Computed values

Compound; System; Method; Wiberg bond index between Cu and the ring N of the ligand
Cu(C3H4N2)2⁺ (aq); "linear, singlet, ligand bound by 2 ring N, protonated at ring N ×2; ligand, in any protonation state: pyrazole"; ωB97M-V/SMD//B3LYP-D4 with no outer waters; 0.28